Ga1 Ni2 Ta3 in C2/m
functional: r²SCAN
remark: the magnetic order is undecided
maximum local moment m_max: 0.47 Bohr magnetons
spontaneous magnetization: 0.05 T
abs(P(EF)): 3 %
magnetic energy difference ΔE = E_other − EFM (lowest-energy other order): 0.0 meV per magnetic atom

Th3IrH4O4 in P4/mbm, (001) surface
functional: r²SCAN+rVV10
remark: perhaps lowered by a distortion
surface energy: 1.09 J/m^2

Ga2 S5 Si1 in R3̄m
functional: r²SCAN+rVV10
crystal density: 3.36 g/cc
energy relative to competing phases: 176 meV/atom
cohesive energy Ec: 3.90 eV/atom

C1 O4 Zr3 in P3̄m1
functional: r²SCAN+rVV10
crystal density: 6.30 g/cc
energy relative to competing phases: 78 meV/atom
cohesive energy Ec: 7.66 eV/atom
N(EF): 0.03 per eV per atom

C1 Mn2 Zn1 in P6₃/mmc, double counting: fixed, bands: pbesol, kelvin: 600
functional: PBEsol+DMFT at 600 K with a fixed double counting, paramagnetic
DMFT gap in the paramagnetic phase: 0.0 eV
ratio of the DMFT effective mass to the band mass: 4.73
DMFT Sommerfeld coefficient Cel/T per formula unit: 81.7 mJ/(mol K²)
DMFT persistent local moment: 1.81 Bohr magnetons
instantaneous on-site magnetic moment m_inst (DMFT): 2.55 Bohr magnetons

Cd1 Ru3 W3 in P4/nmm
functional: r²SCAN
remark: the magnetic order is undecided
magnetic moment: 0.15 Bohr magnetons per atom

Br2 Cl4 Cs2 Er1 In1 in P4/mnc
functional: r²SCAN+rVV10
crystal density: 4.02 g/cc
energy relative to competing phases: 36 meV/atom

N6 Nb2 Ni1 Ta3 in P6̄m2
functional: r²SCAN
crystal density: 10.84 g/cc
energy relative to competing phases: 167 meV/atom
cohesive energy Ec: 6.89 eV/atom
N(EF): 0.35 per eV per atom

O5 Ru1 V2 in P2/c
functional: HSE06
heat of formation: -2.12 eV/atom

O5 Sc3 in P1
functional: r²SCAN
crystal density: 3.65 g/cc
energy relative to competing phases: 98 meV/atom
cohesive energy Ec: 6.81 eV/atom

Mg3 S2 Se1 in Cc
functional: HSE06
computed Eg^dir: 4.08 eV

Fe2Ge in Pbcm, (001) surface
functional: r²SCAN
remark: perhaps lowered by a distortion
surface energy: 1.21 J/m^2

Mn3 O4 Sr1 in P4/mmm
functional: r²SCAN+U
volume per atom: 14.7 Å³/atom

Co4 Ga1 Mn2 in Amm2
functional: r²SCAN
volume per atom: 11.7 Å³/atom

C1 Ca1 F1 Sc1 in P4/nmm
functional: r²SCAN
crystal density: 3.34 g/cc
energy relative to competing phases: 185 meV/atom
cohesive energy Ec: 5.37 eV/atom
N(EF): 0.16 per eV per atom

Cu5FeRh6O13 in P-6m2, pair: Fe Rh
functional: PET-OMATPES, in a cluster expansion on structures that the potential relaxed and DFT didn't
E_ord (MLIP-CE): 21 meV/atom

Mn2 O5 P1 in C2/c
functional: r²SCAN+U
crystal density: 4.04 g/cc
energy relative to competing phases: 27 meV/atom

full-Heusler Co₂VGa
functional: r²SCAN
crystal density: 8.47 g/cc
energy relative to competing phases: -101 meV/atom
cohesive energy Ec: 4.56 eV/atom
N(EF): 0.28 per eV per atom

σ-Ni2P2O7 in P21/c
functional: r²SCAN+U
crystal density: 4.23 g/cc
energy relative to competing phases: -14 meV/atom
experiment: Ni2P2O7 (β, C2/m): density 4.1698 g/cm³ (single crystal, 853 K, X-ray density, high-temperature Weissenberg X-ray)

Au1 P5 Sb4 in P2/m
functional: r²SCAN+rVV10
volume per atom: 24.9 Å³/atom

rock-salt CoO in Fm3̄m, start: r²SCAN
functional: DFT (r²SCAN)
energy gap Eg of the r²SCAN calculation used as input to G₀W₀: 0.95 eV

Mo1 N6 W1 Y2 in Fm3̄m
functional: r²SCAN
volume per atom: 12.2 Å³/atom

F5 Fe1 Mn1 (110) surface in C2/c
functional: r²SCAN+U
remark: perhaps lowered by a distortion
surface energy: 0.52 J/m^2

CoZn in P21/m
functional: r²SCAN
maximum local moment m_max: 1.85 Bohr magnetons
spontaneous magnetization: 0.00 T
abs(P(EF)): 0.00 %
magnetic energy difference ΔE = E_other − EFM (lowest-energy other order): -37.8 meV per magnetic atom

C1 Ga1 Ta1 in Ama2
functional: r²SCAN
magnetic moment: 0.00 Bohr magnetons per atom

Ba6 Ir1 Ni3 O18 Sc2 in R3̄m
functional: r²SCAN+U
energy relative to competing phases: -17 meV/atom

O6 Si1 Sr2 Ti1 in C2
functional: r²SCAN
volume per atom: 14.1 Å³/atom

Co1 Te5 Ti2 in P3̄m1
functional: r²SCAN+rVV10
heat of formation: -0.63 eV/atom

O1-CoO₂
functional: r²SCAN+U
computed band-gap energy: 1.36 eV

As1 Cd1 Sn1 in P3̄m1
functional: r²SCAN+rVV10
magnetic moment: 0.00 Bohr magnetons per atom

Ca4SiO2 in Pnma
functional: r²SCAN
remark: the magnetic order is undecided
maximum local moment m_max: 0.07 Bohr magnetons
spontaneous magnetization: 0.06 T
abs(P(EF)): 64 %

Be1 Co1 Si1 in P4/nmm
functional: r²SCAN
crystal density: 5.14 g/cc
energy relative to competing phases: 278 meV/atom
cohesive energy Ec: 4.47 eV/atom
N(EF): 0.64 per eV per atom